* chlorine substituting for oxygen in amorphous InGaZnO4, mean across sites: DD-PBE0 (remark: a learned potential made the glass; not checked against measurements) reaction energy of filling the O vacancy (negative if favourable) (from ½Cl2, charge 0 when empty and +1 when filled, Fermi level at the conduction band minimum) -1.40 eV, reaction energy of filling the O vacancy (negative if favourable) (from ½Cl2, charge +2 when empty and +1 when filled, Fermi level at the conduction band minimum) -2.28 eV